Calculated properties

* gas-phase reaction Ni(CO)3(NH3) → Ni(CO)3 + NH3: PBE0-D3(BJ) (remark: this method missed its lab check) BDE_298 60.2 kJ mol⁻¹, ΔS(298 K, 1 bar) for the reaction 137 J/(mol K)
* gas-phase reaction AlH2(NEtMe) → AlH2 + NEtMe: PBE0-D3(BJ) (remark: not checked against measurements) BDE_298 374.6 kJ mol⁻¹, ΔS(298 K, 1 bar) for the reaction 174 J/(mol K)
* the gas-phase reaction PEt3 → PEt2 + Et: ωB97M-V//PBE0-D3(BJ) BDE_298 300.2 kJ mol⁻¹, Gibbs free energy of reaction at 298 K and 1 bar 241 kJ mol⁻¹, Gibbs free energy of reaction at 500 K and 1 bar 201 kJ mol⁻¹, Gibbs free energy of reaction at 700 K and 1 bar 161 kJ mol⁻¹
* gas-phase reaction Ge(hmds)2 → Ge(hmds) + hmds, hmds: bis(trimethylsilyl)amido: ωB97M(2)//PBE0-D3(BJ) (remark: not checked against measurements) BDE_298 355.8 kJ mol⁻¹
* gas-phase reaction Fe(CO)4(CNMe) → Fe(CO)3(CNMe) + CO, CNMe: methyl isocyanide: CCSD(T)//PBE0-D3(BJ) (remark: a ground state's spin is unsure; a large T1 diagnostic) BDE_298 180.7 kJ mol⁻¹
* the gas-phase reaction SiH3 → SiH2 + H: r2SCAN-D4//PBE0-D3(BJ) BDE_298 317.3 kJ mol⁻¹
* the gas-phase reaction ZnCl2(thf) → ZnCl2 + THF, thf: tetrahydrofuran: ωB97M-V//PBE0-D3(BJ) (remark: not checked against measurements) BDE_298 74.5 kJ mol⁻¹, Gibbs free energy of reaction at 298 K and 1 bar 33 kJ mol⁻¹, Gibbs free energy of reaction at 500 K and 1 bar 3 kJ mol⁻¹, Gibbs free energy of reaction at 700 K and 1 bar -27 kJ mol⁻¹
* gas-phase reaction TeCl(OEt) → TeCl + OEt: CCSD(T)//PBE0-D3(BJ) (remark: not checked against measurements; spin-orbit coupling is treated only roughly) BDE_298 226.4 kJ mol⁻¹
* gas-phase reaction HfBr(NMe2)3 → Hf(NMe2)3 + Br: ωB97M-V//PBE0-D3(BJ) (remark: not checked against measurements) BDE_298 477.9 kJ mol⁻¹, Gibbs free energy of reaction at 298 K and 1 bar 436 kJ mol⁻¹, Gibbs free energy of reaction at 500 K and 1 bar 406 kJ mol⁻¹, Gibbs free energy of reaction at 700 K and 1 bar 377 kJ mol⁻¹
* gas-phase reaction AlF3(PMe3) → AlF3 + PMe3: ωB97M(2)//PBE0-D3(BJ) (remark: this method missed its lab check) BDE_298 142.8 kJ mol⁻¹
* gas-phase reaction Si(OH) → Si + OH: CCSD(T)//PBE0-D3(BJ) (remark: not checked against measurements) BDE_298 484.5 kJ mol⁻¹
* gas-phase reaction Fe(allyl)2 → Fe(allyl) + allyl: ωB97M-V//PBE0-D3(BJ) (remark: not checked against measurements; unsure, as CCSD(T) disagrees; a ground state's spin is unsure) BDE_298 314.2 kJ mol⁻¹, Gibbs free energy of reaction at 298 K and 1 bar 255 kJ mol⁻¹, Gibbs free energy of reaction at 500 K and 1 bar 214 kJ mol⁻¹, Gibbs free energy of reaction at 700 K and 1 bar 174 kJ mol⁻¹
* gas-phase reaction V(NtBu)I3 → V(NtBu)I2 + I: ωB97M(2)//PBE0-D3(BJ) (remark: far from the other functionals) BDE_298 275.2 kJ mol⁻¹
* gas-phase reaction GaCl2 → GaCl + Cl: ωB97M(2)//PBE0-D3(BJ) (remark: not checked against measurements) BDE_298 193.1 kJ mol⁻¹
* gas-phase reaction RuCl → Ru + Cl: CCSD(T)//PBE0-D3(BJ) (remark: not checked against measurements; spin-orbit coupling is treated only roughly; the program warned about an electronic state) BDE_298 333.6 kJ mol⁻¹
* the gas-phase reaction PMe2Et → PMe2 + Et: ωB97M(2)//PBE0-D3(BJ) BDE_298 305.0 kJ mol⁻¹
* gas-phase reaction Ti(NMe2)3(Me-amd) → Ti(NMe2)3 + Me-amd, Me-amd: N,N'-dimethylacetamidinato: r2SCAN-D4//PBE0-D3(BJ) (remark: not checked against measurements) BDE_298 368.9 kJ mol⁻¹
* gas-phase reaction W(NEt2)6 → W(NEt2)5 + NEt2: ωB97M(2)//PBE0-D3(BJ) (remark: not checked against measurements) BDE_298 201.7 kJ mol⁻¹
* the gas-phase reaction HfF4(NCMe) → HfF4 + MeCN, NCMe: acetonitrile: ωB97M(2)//PBE0-D3(BJ) (remark: not checked against measurements) BDE_298 77.2 kJ mol⁻¹
* gas-phase reaction WO2(OiPr)2 → WO2(OiPr) + OiPr: ωB97M(2)//PBE0-D3(BJ) (remark: not checked against measurements) BDE_298 460.7 kJ mol⁻¹
* gas-phase reaction MgCpBr → MgCp + Br: ωB97M(2)//PBE0-D3(BJ) (remark: not checked against measurements) BDE_298 406.0 kJ mol⁻¹
* the gas-phase reaction SnH(NMe2)3 → Sn(NMe2)3 + H: CCSD(T)//PBE0-D3(BJ) BDE_298 286.0 kJ mol⁻¹
* gas-phase reaction In(MeCp)3 → In(MeCp)2 + MeCp: CCSD(T)//PBE0-D3(BJ) (remark: not checked against measurements; a species has a lower, rearranged form) BDE_298 204.1 kJ mol⁻¹
* gas-phase reaction W(CF3)Cl5 → WCl5 + CF3: PBE0-D3(BJ) (remark: spin-orbit coupling is treated only roughly) BDE_298 74.3 kJ mol⁻¹, ΔS(298 K, 1 bar) for the reaction 182 J/(mol K)
* gas-phase reaction Co(CO)2(NO)(PMe3) → Co(CO)(NO)(PMe3) + CO: r2SCAN-D4//PBE0-D3(BJ) (remark: this method missed its lab check; the functionals disagree widely; the program warned about an electronic state) BDE_298 212.9 kJ mol⁻¹
* gas-phase reaction SbCl2(NEtMe) → SbCl2 + NEtMe: PBE0-D3(BJ) (remark: not checked against measurements) BDE_298 223.6 kJ mol⁻¹, ΔS(298 K, 1 bar) for the reaction 188 J/(mol K)
* the gas-phase reaction SiCl3(NHiPr) → SiCl3 + NHiPr: PBE0-D3(BJ) (remark: not checked against measurements) BDE_298 419.6 kJ mol⁻¹, ΔS(298 K, 1 bar) for the reaction 190 J/(mol K)
* gas-phase reaction Ti(SMe)4 → Ti(SMe)3 + SMe: CCSD(T)//PBE0-D3(BJ) (remark: not checked against measurements) BDE_298 299.5 kJ mol⁻¹
* gas-phase reaction TaF5 → TaF4 + F: ωB97M(2)//PBE0-D3(BJ) BDE_298 576.5 kJ mol⁻¹
* gas-phase reaction Ta(O)Et3 → Ta(O)Et2 + Et: ωB97M(2)//PBE0-D3(BJ) BDE_298 312.8 kJ mol⁻¹
* gas-phase reaction Co(CO)2(NO)(NCMe) → Co(CO)2(NO) + MeCN, NCMe: acetonitrile: ωB97M(2)//PBE0-D3(BJ) (remark: this method missed its lab check) BDE_298 138.3 kJ mol⁻¹
* gas-phase reaction P(OEt)3 → P(OEt)2 + OEt: CCSD(T)//PBE0-D3(BJ) (remark: not checked against measurements) BDE_298 392.9 kJ mol⁻¹